- V_O filled by one H in amorphous InGaZnO4 (cooling rate = 270 K/ps), charge state 0, H bonded to two Zn atoms (1.66 and 1.69 Å), closest O 2.78 Å away from H: r2SCAN (remark: a learned potential made the glass) net Bader charge of H -0.43 e